{"compound": "orthorhombic perovskite NaMgF3(001)/trigonal CaMg2Bi2(01-11) heterointerface, fit 2", "method": "r²SCAN+rVV10 with HSE06 band edges", "VBO (NaMgF3 relative to CaMg2Bi2) [eV]": -8.05, "CBO (NaMgF3 relative to CaMg2Bi2) [eV]": 0.993}
{"compound": "cubic Na2Se(110)/cubic Si(100) heterointerface, fit 3", "method": "r²SCAN+rVV10 with HSE06 band edges", "VBO (Na2Se relative to Si) [eV]": -1.93, "CBO (Na2Se relative to Si) [eV]": -0.0946}
{"compound": "P42/nmc Nb4O5(100) on F-43m ZnSe(110)", "method": "r²SCAN+rVV10 with HSE06 band edges", "remark": "this method failed a lab check: a barrier's change between two metals on one substrate", "barrier height ΦBn [eV]": 0.580, "barrier height ΦBp [eV]": 1.76}
{"compound": "Cmcm BaPdS2(110) on R3m MoS2(0001)", "method": "r²SCAN+rVV10 with HSE06 band edges", "VBO (BaPdS2 relative to MoS2) [eV]": 0.474, "CBO (BaPdS2 relative to MoS2) [eV]": 0.266}
{"compound": "CaC2O4", "space_group": "Pmna", "method": "an optimally tuned hybrid (PBE-based)", "theoretical Eg,dir − Eg,fund (OT hybrid functional) [eV]": 0.07, "tuned percentage of short-range HF exchange [%]": 37.2, "Wannier function spread (tuning orbital) [Å²]": 1.47}
{"compound": "cubic LaRh2(110) on top of orthorhombic GeSe(001)", "method": "r²SCAN+rVV10 with HSE06 band edges", "remark": "this method failed a lab check: a barrier's change between two metals on one substrate", "barrier height ΦBn [eV]": 0.954, "barrier height ΦBp [eV]": 0.378}
{"compound": "marcasite-type OsSb2(110) grown on trigonal SnS2(0001)", "method": "r²SCAN+rVV10", "ideal work of separation [J m-2]": 0.311, "shortest interatomic distance across the interface [Å]": 2.86, "interfacial dipole energy [eV]": -0.862}
{"compound": "AlB2-type YbSi2(11-20) grown on α-Mg3Sb2(10-11)", "method": "r²SCAN+rVV10", "remark": "this method failed a lab check: work of separation", "ideal work of separation [J m-2]": 0.762}